Calculated properties

PBE+D3(BJ) gives a 2D slab of Cr2GeSiTe6 (R3, no. 146) (N = 2 layers) an ionization energy of 4.9 eV.

DFT-HSE06 predicts that the (010) surface of Si2N2O (Cmc21) (11.1 Å film) has an ionization energy of 7.5 eV.